First-principles data

formula  symmetry  case  method  remark  result
NbRuB  P-62m  S substituting for B (9-fold site), 16.7% S  r2SCAN  -  density of states within about 0.4 eV of the Fermi energy 0.516 states/eV per atom
intermetallic NbCo2Ni  P4/mmm, #123  substitutional zirconium impurity at the niobium site, 25% Zr  PBEsol  -  density of states within about 0.4 eV of the Fermi energy 0.793 states/eV per atom; total spin moment per cell 3.871 μ_B; highest spin magnetic moment among all atomic sites 0.535 μ_B
tin germanide SnGe3  P3m1, #156  neutral germanium self-interstitial, 36-atom cell  LDA  -  density of states within about 0.4 eV of the Fermi energy 0.169 states/eV per atom
Ta2Pt2S5ClSe2  P3m1, #156  far pair  r2SCAN+rVV10  doubtful: the cells may differ in a second way, such as a distortion that only some of them made, so their differences needn't come from the stated change  density of states within about 0.4 eV of the Fermi energy 0.367 states/eV per atom
rock-salt titanium nitride  Fm-3m, #225  substitutional carbon impurity at the nitrogen site, 1 in 16  PBE  -  density of states within about 0.4 eV of the Fermi energy 0.395 states/eV per atom
face-centered cubic gold  -  neutral gold self-interstitial, 27-atom cell  PBEsol  -  density of states within about 0.4 eV of the Fermi energy 0.296 states/eV per atom
Hf4Se5Te3  Cm, #8  substitutional phosphorus impurity at the selenium site (site 3 of 5), 20% P  SCAN  -  density of states within about 0.4 eV of the Fermi energy 0.266 states/eV per atom
A15 Nb3Al  Pm-3n  Zr substituting for Nb, 8.33% Zr  PBEsol  doubtful: the average over energy may be far from the value at the Fermi level itself, and can even change the other way  density of states within about 0.4 eV of the Fermi energy 1.271 states/eV per atom
TaW2ZrSe5S3  Pm, #6  -  PBE+D3(BJ)  -  density of states within about 0.4 eV of the Fermi energy 0.513 states/eV per atom; enthalpy of mixing ΔH_mix from the Pmm2 end members TaW2ZrS8 and TaW2ZrSe8 5.285 meV per atom
NbSSe  P-6m2, #187  substitutional tellurium impurity at the selenium site, 1 in 8  GFN1-xTB (tight binding)  doubtful: the cells may differ in a second way, such as a distortion that only some of them made, so their differences needn't come from the stated change  density of states within about 0.4 eV of the Fermi energy 1.006 states/eV per atom
LaTiSi2  Pmc21  -  r2SCAN  -  density of states within about 0.4 eV of the Fermi energy 0.717 states/eV per atom
Zr2SiGe  P21/m  Nb substituting for Zr (next to 3 Ge and 4 Si), 6.25% Nb  PBE  -  density of states within about 0.4 eV of the Fermi energy 0.335 states/eV per atom
CoFe2O4 (cobalt ferrite)  Fd-3m, #227  substitutional nickel impurity at the iron site, 12.5% Ni  PBE  doubtful  density of states within about 0.4 eV of the Fermi energy 0.714 states/eV per atom; spin polarisation of the electronic states near the Fermi level -94.20 %; total spin moment per cell 18 μ_B; highest spin magnetic moment among all atomic sites 2.307 μ_B
Ga4P3N  P-43m, #215  -  revPBE  doubtful  density of states within about 0.4 eV of the Fermi energy 0.031 states/eV per atom
AgAl6  R-3  Au substituting for Ag, 1 in 4  PBEsol  -  density of states within about 0.4 eV of the Fermi energy 0.379 states/eV per atom
tungsten rhenium oxide W3ReO12  P4/mmm, #123  -  PBE  doubtful  density of states within about 0.4 eV of the Fermi energy 0.116 states/eV per atom
Pt3PdGeSi3  Pm  neutral Si vacancy (next to 2 Pd, 4 Pt and 2 Si), 32-atom cell  r2SCAN  -  density of states within about 0.4 eV of the Fermi energy 0.227 states/eV per atom
NaCl-type lanthanum monotelluride  -  substitutional hafnium impurity at the lanthanum site, 1 in 16  r2SCAN  -  density of states within about 0.4 eV of the Fermi energy 0.709 states/eV per atom
tantalum niobium nitride TaNb4N5  P-6m2, #187  substitutional carbon impurity at the nitrogen site (site 1 of 3), 1 in 20  PBE  -  density of states within about 0.4 eV of the Fermi energy 0.166 states/eV per atom
Si2CGe  P-4m2, #115  substitutional boron impurity at the carbon site, 1 in 8  PBEsol  -  density of states within about 0.4 eV of the Fermi energy 0.214 states/eV per atom
PtNi3  Cmmm  Cu substituting for Ni (next to 8 Ni and 4 Pt), 8.33% Cu  PBEsol  -  density of states within about 0.4 eV of the Fermi energy 1.444 states/eV per atom; spin polarisation of the electronic states near the Fermi level -50.95 %; highest spin magnetic moment among all atomic sites 0.756 μ_B
Ni11Ge2Te4  P4mm, #99  -  r2SCAN+rVV10  -  density of states within about 0.4 eV of the Fermi energy 0.611 states/eV per atom
hafnium zirconium silicide Hf5Zr3Si8  C2, #5  -  PBE  -  density of states within about 0.4 eV of the Fermi energy 0.323 states/eV per atom; enthalpy of mixing ΔH_mix from the Cmcm end members ZrSi and HfSi 0.323 meV per atom
Ge3Si2C  P3m1  -  r2SCAN  -  density of states within about 0.4 eV of the Fermi energy 0.112 states/eV per atom